HSE predicts that Hf on Zr's site in ZrO2 [P42/nmc] (remark: a further charge may be stable) has an only thermodynamically stable charge state of 0.00 e.

DD-RSH-CAM predicts that B_Al in Al3InP4 [P-43m] (an ordered alloy) has an only thermodynamically stable charge state of 0.00 e.

HSE gives Na_i in orthorhombic antimony selenide (remark: the carriers may be the host's own; a lower state may be missing; a further charge may be stable; this method missed its lab check) an only thermodynamically stable charge state of 1 e.

r2SCAN+rVV10 with HSE06 band edges gives N_Sb in Al2SbAs [P-4m2] (an ordered alloy) an only thermodynamically stable charge state of 0.00 e.